Ga dangling bond (backed by three N) with added O near the interface of SiO2 on the polar faces of GaN, 0.6 Å into the GaN from interface 1, the Ga face, (0001), of GaN against SiO2 | DFT-r2SCAN (remark: one site in one model; a metastable level in HSE06; a lower structure may be missing; the passivant also bonds to other atoms; a nearby site is lower; a lower state of another sort isn't counted; the same calculation in HSE06 missed its lab check) | trap energy ET − EV for the +1/0 transition, with respect to the GaN valence band: 0.22 eV
Ga vacancy near the interface of Al2O3 on GaN(0001), 4.2 Å into the GaN from interface 2, the N face, (000-1), of GaN against Al2O3, at a site bonded to 4 N | TASK (remark: one site in one model; a metastable level in HSE06; the defect moves or rebonds away from this site; includes a wider rearrangement of the stack; not converged with the cell's size; the same calculation in HSE06 missed its lab check) | trap energy ET − EV for the +3/+2 transition, with respect to the GaN valence band: 0.71 eV
N vacancy near the heterointerface of Al0.25Ga0.75N grown pseudomorphically on GaN(0001), 4.1 Å into the Al0.25Ga0.75N from interface 2, the N face, (000-1), of GaN against Al0.25Ga0.75N, at a site bonded to 1 Al + 3 Ga | DFT-HSE06 (remark: one site in one model; this method missed its lab check) | trap energy ET − EV for the +3/+1 transition, with respect to the GaN valence band: 0.42 eV | trap depth below the GaN conduction band edge, +3/+1 transition: 2.79 eV | trap energy ET − EV for the +3/+1 transition, with respect to the Al0.25Ga0.75N valence band: 0.67 eV | trap depth below the Al0.25Ga0.75N conduction band edge, +3/+1 transition: 3.05 eV | trap energy ET − EV for the +1/0 transition, with respect to the GaN valence band: 3.09 eV | trap depth below the GaN conduction band edge, +1/0 transition: 0.12 eV
near-interface V_N, Si3N4 on the polar faces of GaN, 1.4 Å into the amorphous Si3N4 from interface 2, the N face, (000-1), of GaN against Si3N4, at a site bonded to 3 Si | DFT-HSE06 (remark: one site in one model; one charge is only metastable; this method missed its lab check) | trap energy ET − EV for the +1/0 transition, with respect to the GaN valence band: 3.31 eV | trap depth below the GaN conduction band edge, +1/0 transition: -0.10 eV | thermodynamic transition level ε(+1/0) relative to the valence band maximum of amorphous Si3N4: 2.98 eV | CTL (+1/0) depth below the a-Si3N4 CBM: 1.46 eV